Li_Cu (site 3 of 3) in trigonal AuCuSn2 in No. 156 (1 in 9) was studied in r2SCAN meta-GGA (remark: doubtful: it includes the strain energy of another functional's geometry), where its substitution energy equals -0.4 eV.
A two-dimensional (2D) nanosheet of rhombohedral PbSnBr6 in No. 146 (2 layers) was studied in DFT (PBE) (remark: doubtful), where its ionization energy equals 7.0 eV.